When MnRb2Se3 (No. 63) is calculated with r²SCAN+rVV10, the computed whole band gap of the insulating spin is 1.29 eV.
We ran r²SCAN+rVV10 on Tl2HfI5Cl (I4mm) and found that its field gradient Vzz (Tl) is 1.87 ×10²¹ V/m², its field gradient's asymmetry (Tl) is 0.21, its field gradient Vzz (Hf) is -17.7 ×10²¹ V/m², its field gradient's asymmetry (Hf) is 0.00, its quadrupole coupling size (Hf) is 1440 MHz and its highest NQR line (Hf) is 308 MHz.